Simulation summary

1. elementary step Si2H6_ad → 2 SiH3_ad on Ru(10-15) with a Si precoverage of 5.9 × 10¹⁴ atoms/cm², 1.35 nm² cell: harmonic transition-state theory on RPBE//rev-vdW-DF2 (remark: an adsorbate has partly split; an adsorbed state may be short-lived; it may split as it lands) 200 °C forward rate constant, log10(k/s⁻¹) 9.8, 300 °C forward rate constant, log10(k/s⁻¹) 10.2, 400 °C forward rate constant, log10(k/s⁻¹) 10.6